Computed values

When HfZrCu4 (space group F-43m) is calculated with PBEsol (remark: without LO-TO splitting), the highest zone-center phonon frequency is 296 cm-1. When ZrSn₂S₄Se₂ (space group Cm, No. 8) (biaxial ε_∥ = +1.5%, (010) plane) is calculated with r2SCAN+D3(BJ) (remark: without LO-TO splitting), the highest zone-center phonon frequency is 324 cm-1.